Calculated properties

At the RPBE//rev-vdW-DF2 level, the reaction RhCl(CO)* → RhCl* + CO* on Al/Rh-terminated RhAl(110) precovered with 4.0 Cl per nm² (1.01 nm² cell) (remark: the layer rearranges into a higher form than its reference, and a lower one may exist; the barrier may be too high, as the path starts above the reactants' lowest state) shows a barrier height from the adsorbed reactant to the transition state of 1.13 eV.
At the RPBE//rev-vdW-DF2 level, Al(CH3)3* ⟶ Al(CH3)2* + CH3* on Al/Ni-terminated NiAl(110) with a PF3 areal density of 2.1 per nm² (0.94 nm² cell) (remark: the reactant is unbound in this method, so this means little) shows a barrier height from the adsorbed reactant to the transition state of 0.25 eV.
According to r2SCAN+rVV10//rev-vdW-DF2, the reaction Rh(hfac)(CO)2* → Rh(CO)2* + hfac* on Rh(111) precovered with 2.5 CH3 per nm² (1.57 nm² cell, hfac: hexafluoroacetylacetonate) (remark: the same calculation in rev-vdW-DF2 missed its lab check on clean surfaces' barriers; the barrier may be too high, as the path starts above the reactants' lowest state; the search may have missed a lower arrangement of the layer; the slab's lower magnetic state isn't used) has a barrier height from the adsorbed reactant to the transition state of 1.12 eV, a transition-state energy referenced to the vapour-phase reactant of -3.15 eV and a transition-state energy relative to that on the clean surface, both referenced to the gas phase of 0.22 eV.
According to RPBE//rev-vdW-DF2, cyclo[CH(SiH2)CHCHCHCH]* → cyclo[CH(SiH)CHCHCHCH]* + H* on the Si-terminated HfSi(210) surface (b < c < a setting) has a barrier height from the adsorbed reactant to the transition state of 0.08 eV.
According to rev-vdW-DF2, the elementary step CH2NH* → CH2N* + H* at the Co/Si-terminated (110) surface of CoSi2 (remark: this method missed its lab check) has a barrier height from the adsorbed reactant to the transition state of 1.29 eV and a transition-state energy referenced to the vapour-phase reactant of -0.65 eV.
According to r2SCAN+rVV10//rev-vdW-DF2, the reaction Mo((CH3)3CNH)((CH3)3CN)(NH)* → Mo((CH3)3CNH)((CH3)3CN)N* + H* on Mo/N-terminated β-Mo2N(001) (remark: the same calculation in rev-vdW-DF2 missed its lab check) has a barrier height from the adsorbed reactant to the transition state of 0.90 eV.
According to r2SCAN+rVV10//rev-vdW-DF2, the reaction Ru(Me-amd)2(CO)2* → Ru(CH3NC(CH3)NCH2)(Me-amd)(CO)2* + H* on Ru(10-15) precovered with 5.9 CO per nm² (1.69 nm² cell, Me-amd: N,N'-dimethylacetamidinate) (remark: the same calculation in rev-vdW-DF2 missed its lab check on clean surfaces' barriers) has a barrier height from the adsorbed reactant to the transition state of 0.96 eV.
According to optB88-vdW//rev-vdW-DF2, the reaction Mo(CH2CHCH2)Cp(CO)2* → Mo(CH2CHCH2)Cp(CO)* + CO* on Mo(111) (remark: the same calculation in rev-vdW-DF2 missed its lab check) has a barrier height from the adsorbed reactant to the transition state of 0.54 eV and a transition-state energy referenced to the vapour-phase reactant of -4.08 eV.
According to rev-vdW-DF2, Ir(CH2CHCH2)(CO)3* dissociation to Ir(CH2CCH2)(CO)3* + H* on O/Ir(211) with 7.7 O atoms/nm² (1.82 nm² cell) (remark: this method missed its lab check on clean surfaces' barriers; an adsorbed state may be short-lived; it may split as it lands; the barrier may be too high, as the path starts above the reactants' lowest state) has a barrier height from the adsorbed reactant to the transition state of 0.78 eV.
According to RPBE//rev-vdW-DF2, the decomposition of SiBrI* into SiBr* and I* over Si/Ti-terminated TiSi2(131) in the C54 phase (lattice constants ordered a < b < c) (remark: a bond is so stretched that an adsorbate may be little more than its pieces; the saddle has no imaginary mode on a rigid slab; further bonds break past the saddle; the top lies below the separated reactants or products) has a barrier height from the adsorbed reactant to the transition state of 0.04 eV.
According to rev-vdW-DF2, SiF4* → SiF3* + F* on Ru/Si-terminated CsCl-type RuSi(110) with 14.4 Si/nm² preadsorbed (0.97 nm² cell) (remark: this method missed its lab check on clean surfaces' barriers) has a barrier height from the adsorbed reactant to the transition state of 0.96 eV, a transition-state energy referenced to the vapour-phase reactant of 0.74 eV and a transition-state energy relative to that on the clean surface, both referenced to the gas phase of 0.07 eV.
At the RPBE//rev-vdW-DF2 level, the reaction Co(tmeda)(C2H4)* → Co(C2H4)* + tmeda* on Co(0001) (tmeda: tetramethylethylenediamine) (remark: the barrier may be too low, as DFT didn't follow the whole path) shows a barrier height from the adsorbed reactant to the transition state of 1.35 eV.
According to r2SCAN+rVV10//rev-vdW-DF2, the reaction Ru(cyclo[CCHCHCHCHCH])* → Ru* + cyclo[CCHCHCHCHCH]* on Al/Ru-terminated RuAl(110) (remark: the same calculation in rev-vdW-DF2 missed its lab check; an adsorbate's ring lies on the surface, and has nearly left its metal; the saddle has no imaginary mode on a rigid slab; the slab's lower magnetic state isn't used) has a barrier height from the adsorbed reactant to the transition state of 1.41 eV.
According to r2SCAN+rVV10//rev-vdW-DF2, the reaction TaHCp2* → TaCp2* + H* on N-terminated ε-TaN(10-11) (remark: the same calculation in rev-vdW-DF2 missed its lab check; an adsorbate's ring lies on the surface, and has nearly left its metal) has a barrier height from the adsorbed reactant to the transition state of 0.51 eV.
At the optB88-vdW//rev-vdW-DF2 level, the reaction SiH2Cl2* → SiH2Cl* + Cl* on Si-terminated Mo3Si(110) precovered with 5.9 I per nm² (1.35 nm² cell) (remark: the same calculation in rev-vdW-DF2 missed its lab check on clean surfaces' barriers; an adsorbed state may be short-lived; the saddle has no imaginary mode on a rigid slab; the layer rearranges into a higher form than its reference, and a lower one may exist; DFT didn't follow the whole path) shows a barrier height from the adsorbed reactant to the transition state of 1.95 eV.
According to r2SCAN+rVV10//rev-vdW-DF2, the reaction Al(acac)Cl* → AlCl* + acac* on Al/Cu-terminated θ-CuAl2(101) (acac: acetylacetonate) (remark: the same calculation in rev-vdW-DF2 missed its lab check; DFT didn't follow the whole path) has a barrier height from the adsorbed reactant to the transition state of 1.28 eV.
At the r2SCAN+rVV10//rev-vdW-DF2 level, the loss of one H atom from adsorbed CH3C(CH3)OH to the W(110) surface, leaving CH3C(CH2)OH* and H* (remark: the same calculation in rev-vdW-DF2 missed its lab check) shows a barrier height from the adsorbed reactant to the transition state of 0.36 eV.
At the RPBE//rev-vdW-DF2 level, the reaction NiCp2* → Ni(cyclo[CCHCHCHCH])(Cp)* + H* on Ni/Si-terminated NiSi(111) precovered with 5.2 CH3 per nm² (1.54 nm² cell) (remark: the barrier may be too high, as the path starts above the reactants' lowest state; the layer rearranges into a higher form than its reference, and a lower one may exist; the reactant is unbound in this method, so this means little) shows a barrier height from the adsorbed reactant to the transition state of 1.47 eV.
According to optB88-vdW//rev-vdW-DF2, the reaction CH3* → CH2* + H* on Al-terminated Al3Ta(110) precovered with 8.6 CH3 per nm² (1.4 nm² cell) (remark: the same calculation in rev-vdW-DF2 missed its lab check on clean surfaces' barriers; the layer has a lower arrangement that the search missed; the layer rearranges into a higher form than its reference, and a lower one may exist; a lower path, on which other bonds change too, may exist; the barrier may be too low, as DFT didn't follow the whole path) has a barrier height from the adsorbed reactant to the transition state of 0.84 eV and a transition-state energy relative to that on the clean surface, both referenced to the gas phase of 0.50 eV.
At the optB88-vdW//rev-vdW-DF2 level, the reaction Al(N(CH3)2)2(Me-amd)* → Al(N(CH3)2)2* + Me-amd* on Al/Cu-terminated η2-CuAl(001) (axes b < c < a) (Me-amd: N,N'-dimethylacetamidinate) (remark: the same calculation in rev-vdW-DF2 missed its lab check; the barrier may be too low, as DFT didn't follow the whole path) shows a barrier height from the adsorbed reactant to the transition state of 0.85 eV and a transition-state energy referenced to the vapour-phase reactant of -2.34 eV.
According to rev-vdW-DF2, cleavage of SiH3N(CH3)2* into SiH2N(CH3)2* + H* on a NbSi2(10-12) slab terminated by Si and pre-covered by 3.9 CH3O per nm² (1.53 nm² cell) (remark: this method missed its lab check on clean surfaces' barriers; an adsorbed state may be short-lived; the layer rearranges into a higher form than its reference, and a lower one may exist) has a barrier height from the adsorbed reactant to the transition state of 0.13 eV.
At the RPBE//rev-vdW-DF2 level, the reaction CO* → C* + O* on Si-terminated NiSi2(111) precovered with 7.8 CO per nm² (1.15 nm² cell) (remark: the surface itself rearranges; an adsorbed state may be short-lived; the layer has a lower arrangement that the search missed; the layer is metastable; the reactant is unbound in this method, so this means little) shows a barrier height from the adsorbed reactant to the transition state of 1.34 eV.
At the rev-vdW-DF2 level, the elementary step SiHBr3* → SiBr3* + H* on the Si-terminated ZrSi2(021) surface, axes c < a < b (remark: this method missed its lab check) shows a barrier height from the adsorbed reactant to the transition state of 0.09 eV and a transition-state energy referenced to the vapour-phase reactant of -0.40 eV.
According to rev-vdW-DF2, CH2NH(ads) → CH2N(ads) + H(ads) on Al-terminated Ni2Al3(10-11) (remark: this method missed its lab check; the surface itself rearranges) has a barrier height from the adsorbed reactant to the transition state of 1.59 eV and a transition-state energy referenced to the vapour-phase reactant of -1.03 eV.